First-principles data

| compound | space group | case | functional | remark | result |
|---|---|---|---|---|---|
| (11-20)-oriented IrRhCoNi surface | R3m | d_slab = 5.3 Å | GGA-PBEsol | - | nearest-neighbor distance averaged over all atoms 2.409 Å; film thickness (nucleus to nucleus) 3.864 Å; shortest interatomic distance 2.319 Å |
| (010)-oriented PtSn2 surface | P21/c | d_slab = 13.1 Å | r²SCAN | - | specific surface energy 0.85 J m⁻² |
| (100)-oriented ZrPd3 surface | I4/mmm | d_slab = 7.9 Å | EAM (force field) | - | specific surface energy 1.68 J m⁻² |
| TiPtAu | - | thin film exposing the (001) face, roughly 8 angstroms thick, using the ordered phase's crystallographic axes, outermost gold atoms replaced by zinc | GGA-PBEsol | - | electron work function 4.53 eV |
| HfTa4Nb2C7 | P-1 | neutral Hf-on-Nb antisite, 28-atom cell, from the pure elements | PET-OMAD-S (machine-learned potential) | - | E_form -0.97 eV |
| PdPtF8 | Imm2 | - | GGA-PBEsol | doubtful | hole effective mass (harmonic mean over directions) 3.161 m_e |
| Ra2ZnBi2 | C2/c | neutral Zn interstitial, 30-atom cell, from the pure elements | HSE | doubtful: it includes the strain energy of another functional's geometry | E_form 1.05 eV |
| Cu5AlP | P4/mmm | neutral Al vacancy, 28-atom supercell | r²SCAN | - | mean outward displacement of first-shell atoms from the defect site 0.024 Å; maximum host-atom displacement Δr_max 0.062 Å |
| (110)-oriented Nb2CrRu surface | P4/mmm | d_slab = 8.7 Å | r²SCAN | doubtful: the cells may be in different spin or electronic states, so their differences needn't come from the stated change | DOS within ~0.2 eV of E_F 1.032 states/eV per atom |
| Ru5PtAg4Cu4 | P-1 | - | GGA-PBEsol | - | V/N 14.0 Å³/atom |
| Ti4Au4Al3Tl | P-43m | - | vdW-DF-cx | doubtful: it includes the strain energy of another functional's geometry | ΔH_f -0.34 eV/atom |
| (110)-oriented Ca3CuN2O surface | P4/mmm | d_slab = 4.9 Å | HSE | - | DOS within ~0.2 eV of E_F 0.532 states/eV per atom |